First-principles data

When a freestanding sheet of Cu2 Se1 Te1 is calculated with AM05, the formation energy is -0.04 eV/atom.
We ran SevenNet-0 (machine-learned potential) on Hf1 N3 Nb1 Zr1 (Imm2) and found that its formation energy is -1.51 eV/atom.
When Mo1 Se2 Te2 Ti1 (P3m1) is calculated with vdW-DF-cx (remark: doubtful: it includes the strain energy of another functional's geometry), the formation energy is -0.62 eV/atom.
We ran PBEsol on Hf1 O4 Zr1 (R-3m) and found that its formation energy is -3.51 eV/atom.
We ran PBE on Ru4Ge3C (R3) (remark: doubtful: it includes the strain energy of another functional's geometry) and found that its formation energy is 0.07 eV/atom.
When C2 Mo1 Si1 (P3m1) is calculated with LDA (remark: doubtful: it includes the strain energy of another functional's geometry), the formation energy is 0.26 eV/atom.
When Cd1 N1 Te3 (C2/m) is calculated with PBE+D3(BJ), the formation energy is 0.40 eV/atom.
We ran r²SCAN on Hf2 La1 Na1 O6 (Imm2) and found that its formation energy is -3.62 eV/atom.
We ran PBE on Y6PtNi12Al4 (Im-3m) and found that its formation energy is -0.61 eV/atom.
When a freestanding sheet of Bi4 S1 Se5 is calculated with SevenNet-l3i5 (machine-learned potential), the formation energy is -0.38 eV/atom.
When Ge1 O4 Si1 (P321) is calculated with rev-vdW-DF2 (remark: doubtful: it includes the strain energy of another functional's geometry), the formation energy is -2.23 eV/atom.
When CuPt-ordered Ga2AsSb (R3m) is calculated with PBE, the formation energy is -0.23 eV/atom.
When Bi1 Ga1 Se2 Te1 (R3m) is calculated with PET-MAD-S 1.6 (machine-learned potential) (remark: doubtful: it includes the strain energy of another functional's geometry), the formation energy is -0.36 eV/atom.
When Ge1 W1 Zr1 (Ima2) is calculated with PBEsol, the formation energy is -0.26 eV/atom.
When In3 Sn2 (C2/m) is calculated with LDA (remark: doubtful: it includes the strain energy of another functional's geometry), the formation energy is 0.03 eV/atom.
When Al1 Lu1 O3 (P3m1) is calculated with PBE (remark: doubtful: it includes the strain energy of another functional's geometry), the formation energy is -2.99 eV/atom.